Computed values

According to r²SCAN + SOC, p-type carriers in trigonal MgSb$_{4}$Te$_{7}$ in P$\bar{3}$m1 (remark: The undoped crystal's own electrons and holes change the coefficient by 10 μV/K or more up to 10¹⁸ per cm³ at 300 K, up to 10¹⁹ at 600 K and up to 10²⁰ at 900 K, and the second set's often at heavier doping and lower temperature too. Those values, of which some even have their sign reversed, hang on the gap, and on giving electrons and holes the same relaxation time. r2SCAN can close a real gap. HSE06 gives these bands a gap of 0.12 eV) has a S (900 K, doping 1e+18 cm⁻³) of -2 uV/K, a S (900 K, doping 1e+19 cm⁻³) of 42 uV/K and a S (900 K, doping 1e+21 cm⁻³) of 102 uV/K.
According to r2SCAN meta-GGA, orthorhombic Hf$_{2}$AsPS$_{2}$ in Imm2 has a visible light transmittance of a 10 nm film of 40 %.
At the r2SCAN meta-GGA level, the 193Ir Mössbauer resonance in orthorhombic GdIrSi in Pnma shows an Ir Mössbauer ΔE$_{Q}$ of -2.24 mm/s, a principal EFG component V$_{zz}$ at the Ir site of -12.7 ×10²¹ V/m² and an EFG asymmetry parameter η at the Ir site of 0.96.
At the r²SCAN + SOC level, tetragonal Mn$_{2}$Ni$_{9}$Zn in P4/mmm shows a magnetocrystalline anisotropy energy per unit volume of -0.034 MJ/m³ and a magnetocrystalline energy of -0.0028 meV per magnetic atom.